| Formula | Case | Theory | Remark | Result |
|---|---|---|---|---|
| amorphous In-Ga-Zn-O (In:Ga:Zn = 2:3:1) | H on metal at interstitial H (charge -1) | HSE06 on r2SCAN geometries | such values missed their lab check, which had only other elements; a learned potential made the glass; some sites aren't minima in HSE06; some sites include a lasting rearrangement of the glass; most sites probably have a lower form | size of the quadrupole coupling C_Q of ²H (mean over the 6 sites where it's bonded to 2 In) 0.057 MHz; size of the quadrupole coupling C_Q of ²H (mean over the 9 sites where it's bonded to 1 In and 1 Ga) 0.064 MHz |
| amorphous Ga-Zn oxide (Ga:Zn = 5:1) | hydroxyl's H at interstitial H (charge +1) | LAK on r2SCAN geometries | such values missed their lab check, which had only other elements; a learned potential made the glass; some sites include a lasting rearrangement of the glass | size of the quadrupole coupling C_Q of ²H (mean over the 4 sites where its O is bonded to 1 Ga and 1 Zn) 0.227 MHz |
| amorphous In-Zn-O with In:Zn = 1:2 | H on metal at an O vacancy holding one H (charge +1) | HSE06 on r2SCAN geometries | such values missed their lab check, which had only other elements; a learned potential made the glass; some sites include a lasting rearrangement of the glass | size of the quadrupole coupling C_Q of ²H (mean over the 6 sites where it's bonded to 2 Zn) 0.056 MHz; size of the quadrupole coupling C_Q of ²H (mean over the 3 sites where it's bonded to 3 Zn) 0.044 MHz |
| amorphous In-Ga-O with In:Ga = 1:1 | H on metal at an O vacancy holding one H (charge +1) | LAK on r2SCAN geometries | such values missed their lab check, which had only other elements; a learned potential made the glass; some sites aren't minima in HSE06; some sites include a lasting rearrangement of the glass | size of the quadrupole coupling C_Q of ²H (mean over 24 sites) 0.068 MHz; size of the quadrupole coupling C_Q of ²H (lowest of 24 sites) 0.040 MHz; size of the quadrupole coupling C_Q of ²H (highest of 24 sites) 0.101 MHz; scatter (1σ) of the size of the quadrupole coupling C_Q of ²H (over 24 sites) 0.017 MHz; size of the quadrupole coupling C_Q of ²H (mean over the 3 sites where it's bonded to 2 Ga) 0.067 MHz; size of the quadrupole coupling C_Q of ²H (mean over the 5 sites where it's bonded to 2 In) 0.058 MHz |
| amorphous In-Ga-Zn-O (In:Ga:Zn = 1:2:1) | hydroxyl's H at interstitial H (charge +1) | HSE06 on r2SCAN geometries | such values missed their lab check, which had only other elements; a learned potential made the glass; some sites include a lasting rearrangement of the glass | size of the quadrupole coupling C_Q of ²H (mean over the 3 sites where its O is bonded to 2 In and 1 Zn) 0.266 MHz; size of the quadrupole coupling C_Q of ²H (mean over the 5 sites where its O is bonded to 1 In and 1 Ga) 0.203 MHz; size of the quadrupole coupling C_Q of ²H (mean over the 3 sites where its O is bonded to 1 In, 1 Ga and 1 Zn) 0.218 MHz |